DFT results

Within r2SCAN meta-GGA, an O atom (bonded to 1 In, 1 Ga and 2 Zn; 2.84 Å from the defect) at interstitial H (charge -1; as a hydroxyl; nearest metals Ga at 2.4 Å, Zn at 2.6 Å, In at 3.0 Å, Ga at 3.1 Å and Zn at 3.3 Å) in amorphous In-Ga-Zn oxide (In:Ga:Zn = 1:3:2) (remark: not checked against measurements; a learned potential made the glass; metals trap two of the electrons, and in HSE06 such forms are almost never as stable as charge +1; includes a lasting rearrangement of the glass; without the cell's charged background, about 0.2 eV higher per unit of positive charge; with the core hole its sign may differ) is found to have an initial-state O 1s core-level binding energy shift relative to the O average in the defect-free film of -0.35 eV and an initial-state O 1s core-level binding energy shift relative to the same atom in the defect-free structure of -0.11 eV.
Within r2SCAN meta-GGA, an O atom (bonded to 1 Ga and 2 Zn; 2.43 Å from the defect) at an O vacancy (charge +2; the missing O was bonded to 2 Ga and 1 Zn; nearest metals Ga at 1.8 Å, Ga at 2.0 Å, Zn at 2.3 Å, Zn at 3.0 Å and Zn at 3.7 Å) in InGaZnO4 in a low-density amorphous state at 5.24 g/cm³ (remark: not checked against measurements; a learned potential made the glass; includes a lasting rearrangement of the glass; without the cell's charged background, about 0.2 eV higher per unit of positive charge; with the core hole its sign may differ) is found to have an initial-state O 1s core-level binding energy shift relative to the O average in the defect-free film of -0.02 eV and an initial-state O 1s core-level binding energy shift relative to the same atom in the defect-free structure of 0.22 eV.
An O atom (bonded to 2 In and 1 Ga; 3.88 Å from the defect) at interstitial H (charge -1; as a hydroxyl; nearest metals Ga at 2.3 Å, Ga at 2.4 Å, Ga at 2.5 Å, In at 2.5 Å and In at 2.8 Å) in amorphous In-Ga-Zn-O (In:Ga:Zn = 2:3:1) was studied in r2SCAN meta-GGA (remark: not checked against measurements; a learned potential made the glass; it may ionize in a larger cell; metals trap two of the electrons, and in HSE06 such forms are almost never as stable as charge +1; without the cell's charged background, about 0.2 eV higher per unit of positive charge; with the core hole its sign may differ), where its initial-state O 1s core-level binding energy shift relative to the O average in the defect-free film equals 0.04 eV and its initial-state O 1s core-level binding energy shift relative to the same atom in the defect-free structure equals 0.18 eV.
An O atom (bonded to 3 Ga; 2.93 Å from the defect) at an O vacancy (charge 0; the missing O was bonded to 1 In and 2 Ga; nearest metals In at 1.5 Å, Ga at 1.8 Å, Ga at 2.5 Å, Ga at 3.4 Å and Ga at 3.7 Å) in amorphous indium-gallium oxide (1:5 In:Ga) was studied in r2SCAN meta-GGA (remark: not checked against measurements; a learned potential made the glass; with the core hole its sign may differ), where its initial-state O 1s core-level binding energy shift relative to the O average in the defect-free film equals -0.03 eV and its initial-state O 1s core-level binding energy shift relative to the same atom in the defect-free structure equals 0.20 eV.